DFT results

Compound; Case; Theory; Remark; Result
addition reaction MoOCl4 + CH3OH → Mo(CH3O)(OH)Cl4 in the gas phase; -; PW6B95-D3(BJ)//ωB97X-D3(BJ) (ωB97X-V for some structures); not checked against measurements; enthalpic barrier at 298 K from infinitely separated reactants along the singlet reaction path 84.4 kJ mol⁻¹
gas-phase reaction ReF6 + NH3 → ReF5(NH2) + HF; -; r²SCAN-D4//PBE0-D3(BJ); "not checked against measurements; spin-orbit coupling is treated only roughly; the barrier from the reactants' complex may be much higher"; ΔH^‡ at 298 K for one step, referenced to isolated reactants 62.3 kJ mol⁻¹
gas-phase silylation reaction InF3 + Si2H6 → In(SiH3)F2 + SiH3F; -; PW6B95-D3(BJ)//ωB97X-D3(BJ); not checked against measurements; enthalpic barrier at 298 K from infinitely separated reactants along the singlet reaction path 2.7 kJ mol⁻¹
the gas-phase reaction Rh(iPr-amd)(cod) + H2 → RhH(cod) + HiPr-amd; cod: 1,5-cyclooctadiene, iPr-amd: N,N'-diisopropylacetamidinato; r²SCAN-D4//PBE0-D3(BJ); "not checked against measurements; the saddle lies below the separated products; oxidative addition wasn't searched"; ΔH^‡ at 298 K for one step, referenced to isolated reactants 62.8 kJ mol⁻¹
gas-phase reaction WHF3 → WF2 + HF; -; ωB97M(2)//PBE0-D3(BJ); not checked against measurements; single-step enthalpy barrier at 298 K 275.5 kJ mol⁻¹
gas-phase ligand exchange via proton transfer MoCl4 + (CH3)2NNH2 → Mo(CH3N(CH3)NH)Cl3 + HCl; -; PBE0-D3(BJ)//ωB97X-D3(BJ); "the same calculation in ωB97M-V missed its lab check on activation energies; the saddle lies below the separated products"; 298 K activation enthalpy for the triplet channel measured from the separated-reactant asymptote -33.3 kJ mol⁻¹
gas-phase silylation reaction Zn(CH3)2 + SiH4 → Zn(SiH3)(CH3) + CH4; -; PW6B95-D3(BJ)//ωB97X-D3(BJ); not checked against measurements; enthalpic barrier at 298 K from infinitely separated reactants along the singlet reaction path 174.7 kJ mol⁻¹
the gas-phase reaction B(vinyl)3 → BH(vinyl)2 + C2H2; -; ωB97M-V//PBE0-D3(BJ); not checked against measurements; "single-step enthalpy barrier at 298 K 206.4 kJ mol⁻¹; Δ‡G (one step, 298 K, 1 bar) 201 kJ mol⁻¹; Δ‡G (one step, 500 K, 1 bar) 197 kJ mol⁻¹; Δ‡G (one step, 700 K, 1 bar) 191 kJ mol⁻¹"
gas-phase reaction Ti(N(CH3)2)4 + SiH(NH2)3 → TiH(N(CH3)2)3 + Si(NH2)3(N(CH3)2); "second reactant: a molecular model of a hydride on nitride; surface modeled: silicon nitride"; PBE0-D3(BJ)//ωB97X-D3(BJ); not checked against measurements; enthalpic barrier at 298 K from infinitely separated reactants along the singlet reaction path 50.2 kJ mol⁻¹
gas-phase reaction MoO2(tBu-amd)2 + NH3 → MoO2(NH2)(tBu-amd) + HtBu-amd; tBu-amd: N,N'-di-tert-butylacetamidinato; r²SCAN-D4//PBE0-D3(BJ); "not checked against measurements; the barrier from the reactants' complex may be much higher"; ΔH^‡ at 298 K for one step, referenced to isolated reactants 59.4 kJ mol⁻¹
the gas-phase silylation AlCl3 + SiHCl3 → Al(SiCl3)Cl2 + HCl; -; CCSD(T)//ωB97X-D3(BJ); not checked against measurements; enthalpic barrier at 298 K from infinitely separated reactants along the singlet reaction path 174.7 kJ mol⁻¹
the gas-phase reaction Al(C2H5)2(dmap) → Al(CH3N(CH3)CHCH(CH3)O)(C2H5) + C2H6; dmap: 1-dimethylamino-2-propoxide; RPBE//PBE0-D3(BJ); the same calculation in ωB97M-V missed its lab check on main-group barriers; single-step activation enthalpy at 298 K 223.2 kJ mol⁻¹
gas-phase reaction As(NHMe)3 → AsH(NHMe)2 + HN=CH2; -; r²SCAN-D4//PBE0-D3(BJ); not checked against measurements; single-step enthalpy barrier at 298 K 188.9 kJ mol⁻¹
gas-phase reaction SiH3(NHiPr) → SiH4 + HN=CMe2; -; ωB97M-V//PBE0-D3(BJ); not checked against measurements; "single-step enthalpy barrier at 298 K 299.4 kJ mol⁻¹; Δ‡G (one step, 298 K, 1 bar) 303 kJ mol⁻¹; Δ‡G (one step, 500 K, 1 bar) 304 kJ mol⁻¹; Δ‡G (one step, 700 K, 1 bar) 306 kJ mol⁻¹"
the gas-phase reaction GeH3(nPr) → GeH4 + propene; -; ωB97M(2)//ωB97M-V; not checked against measurements; single-step enthalpy barrier at 298 K 341.7 kJ mol⁻¹
gas-phase reaction Ru(MeCp)(dmpd) + H2 → Ru(MeCp)H + Hdmpd; dmpd: 2,4-dimethylpentadienyl; ωB97M-V//PBE0-D3(BJ); "not checked against measurements; the saddle lies below the separated products; oxidative addition wasn't searched"; "ΔH^‡ at 298 K for one step, referenced to isolated reactants 190.2 kJ mol⁻¹; G_TS − ΣG(separated reactants) at 298 K and 1 bar, one step 225 kJ mol⁻¹; G_TS − ΣG(separated reactants) at 500 K and 1 bar, one step 250 kJ mol⁻¹; G_TS − ΣG(separated reactants) at 700 K and 1 bar, one step 276 kJ mol⁻¹"
the gas-phase reaction Co(acac)2 + HF → CoF(acac) + Hacac; acac: acetylacetonato; ωB97M(2)//PBE0-D3(BJ); "not checked against measurements; the saddle lies below the separated products; the barrier from the reactants' complex may be much higher"; ΔH^‡ at 298 K for one step, referenced to isolated reactants 11.1 kJ mol⁻¹
the gas-phase ligand exchange MoH2Cp2 + AlH3 → MoH3Cp + AlH2Cp; -; PW6B95-D3(BJ)//ωB97X-D3(BJ); "not checked against measurements; the saddle lies below the separated products"; 298 K activation enthalpy for the triplet channel measured from the separated-reactant asymptote 80.2 kJ mol⁻¹
gas-phase reaction Si(CH3)3(NHSi(CH3)3) + cyclo[NHSiH2NHSiH2] → Si(CH3)3(NHSiH2NHSiH2NHSi(CH3)3); "second reactant: a molecular model of a silazane ring of two Si; surface modeled: silicon nitride"; r²SCAN-D4//ωB97X-D3(BJ); "not checked against measurements; a structure keeps a stray imaginary mode"; enthalpic barrier at 298 K from infinitely separated reactants along the singlet reaction path 74.1 kJ mol⁻¹
gas-phase reaction GeEt4 + H2O → GeEt3(OH) + C2H6; -; ωB97M-V//PBE0-D3(BJ); "not checked against measurements; the barrier from the reactants' complex may be much higher"; "ΔH^‡ at 298 K for one step, referenced to isolated reactants 207.6 kJ mol⁻¹; G_TS − ΣG(separated reactants) at 298 K and 1 bar, one step 252 kJ mol⁻¹; G_TS − ΣG(separated reactants) at 500 K and 1 bar, one step 281 kJ mol⁻¹; G_TS − ΣG(separated reactants) at 700 K and 1 bar, one step 309 kJ mol⁻¹"
gas-phase reaction HfCpCl3 + Si(NH2)(OSiH3)3 → Hf(NH2)CpCl2 + SiCl(OSiH3)3; "second reactant: a molecular model of an amino group on oxide; surface modeled: silicon oxynitride"; ωB97M-V//ωB97X-D3(BJ); "not checked against measurements; the saddle lies below the separated products; another of the model's groups binds in the highest saddle, which may lie too low"; enthalpic barrier at 298 K from infinitely separated reactants along the singlet reaction path 16.7 kJ mol⁻¹
gas-phase reaction Fe(dmap)3 + H2O → Fe(OH)(dmap)2 + Hdmap; dmap: 1-dimethylamino-2-propoxo; PBE0-D3(BJ); "not checked against measurements; the saddle lies below the separated products; the reactants first form a complex; the barrier from the reactants' complex may be much higher"; "ΔH^‡ at 298 K for one step, referenced to isolated reactants -3.8 kJ mol⁻¹; single-step activation entropy from isolated reactants at T = 298 K, p = 1 bar -177 J/(mol K)"
gas-phase reaction B(NEtMe)3 → B(NHMe)(NEtMe)2 + C2H4; -; ωB97M(2)//PBE0-D3(BJ); not checked against measurements; single-step enthalpy barrier at 298 K 291.0 kJ mol⁻¹
gas-phase reaction SnMe3(iBu) → SnHMe3 + Me2C=CH2; -; r²SCAN-D4//PBE0-D3(BJ); not checked against measurements; single-step enthalpy barrier at 298 K 270.3 kJ mol⁻¹
GeH4 + Zn(C2H5)2 → GeH3CH2CH3 + ZnH(C2H5) (gas-phase ligand exchange); -; r²SCAN-D4//ωB97X-D3(BJ); not checked against measurements; enthalpic barrier at 298 K from infinitely separated reactants along the singlet reaction path 134.4 kJ mol⁻¹
gas-phase reaction Ru(iPr-amd)2 + H2O → Ru(OH)(iPr-amd) + HiPr-amd; iPr-amd: N,N'-diisopropylacetamidinato; ωB97M(2)//PBE0-D3(BJ); "not checked against measurements; the saddle lies below the separated products; the barrier from the reactants' complex may be much higher"; ΔH^‡ at 298 K for one step, referenced to isolated reactants 5.7 kJ mol⁻¹
the gas-phase reaction Mo(OiPr)6 + H2O → Mo(OH)(OiPr)5 + iPrOH; -; PBE0-D3(BJ); "not checked against measurements; the barrier from the reactants' complex may be much higher"; "ΔH^‡ at 298 K for one step, referenced to isolated reactants 70.4 kJ mol⁻¹; single-step activation entropy from isolated reactants at T = 298 K, p = 1 bar -190 J/(mol K)"
the gas-phase reaction WF5 + NH3 → WF4(NH2) + HF; -; r²SCAN-D4//ωB97M-V; "not checked against measurements; the reactants first form a complex; the barrier from the reactants' complex may be much higher"; ΔH^‡ at 298 K for one step, referenced to isolated reactants -15.8 kJ mol⁻¹
gas-phase abstraction Ru(CH2CHCHCH2)(PhEt) + OH → Ru(cyclo[C(CH2CH2)CHCHCHCHCH])(CH2CHCHCH2) + H2O; PhEt: ethylbenzene; PW6B95-D3(BJ)//ωB97X-D3(BJ); the same calculation in ωB97M-V missed its lab check on activation energies; doublet TS enthalpy relative to isolated reactants (T = 298 K) -25.4 kJ mol⁻¹
gas-phase reaction AlHI2 → AlI + HI; -; PBE0-D3(BJ); the same calculation in ωB97M-V missed its lab check on main-group barriers; "single-step activation enthalpy at 298 K 225.5 kJ mol⁻¹; activation entropy at 298 K and 1 bar (one step) 11 J/(mol K)"
the gas-phase reaction MoF6 + C6H5OH → Mo(OC6H5)F5 + HF; "second reactant: a molecular model of a phenolic hydroxyl; surface modeled: an oxidised carbon mask, or a resist"; ωB97M-V//ωB97X-D3(BJ); not checked against measurements; enthalpic barrier at 298 K from infinitely separated reactants along the singlet reaction path 52.1 kJ mol⁻¹
protolytic elimination of CH3CHCH2 from Co(CH2CHCH2)(CO)3 + N2H4 to form Co(NH2NH)(CO)3 in the gas phase; -; PBE0-D3(BJ)//ωB97X-D3(BJ); the same calculation in ωB97M-V missed its lab check on activation energies; enthalpic barrier at 298 K from infinitely separated reactants along the singlet reaction path 81.7 kJ mol⁻¹